PBEsol ΔSCF on r2SCAN+rVV10 geometries run on amorphous SiO2 with 4.1 Si-CH3 groups/nm², F atom (bonded to Si of the surface) of reacted XeF2 (split into Xe (with no bond to the surface), CH3F (with CH3 from the slab, with no bond to the surface) and F (on Si)), coverage 0.69 per nm² (remark: not checked against measurements; one small patch, and a learned potential made the glass; other products may be lower) finished: core-level F 1s binding-energy shift (relative to F bonded to Xe in gaseous XeF2) = 0.08 eV